{"compound": "aluminum nitride AlN", "system": "Ge_Al–Si_Al pair, defect charge -2, Cs point symmetry", "method": "PBEsol at r²SCAN's lattice", "bond length Si-N (the shortest at the defect, 72-site cell, one k-point) [Å]": 1.671}